Cs2NaInBr6 in Fm-3m, no. 225 by PBEsol -> shear modulus (VRH average) 9.58 GPa, Young's modulus E in the Hill approximation 24.51 GPa, elastic stiffness constant C11 37.09 GPa, elastic stiffness constant C12 9.20 GPa, elastic stiffness constant C44 7.42 GPa
Na2TlFeO4 in P2/m, no. 10 by r²SCAN -> net magnetic moment μ 0.00 μB/atom
Co3Pt3Cu in Cm, +4.5% shear strain between [001] and [010] by PBEsol+DMFT -> largest lasting magnetic moment of any d shell in the paramagnetic regime 1.331 Bohr magnetons, maximum equal-time d-shell moment 1.791 Bohr magnetons, quasiparticle mass enhancement 2.895
LuOF in R-3m, no. 166 by SevenNet-0 (machine-learned potential) -> elastic stiffness constant C44 84.60 GPa, νH 0.292, polycrystalline longitudinal sound velocity 4.987 km s⁻¹, speed of sound (shear waves, polycrystal) 2.701 km s⁻¹, ΘD (elastic) 387.4 K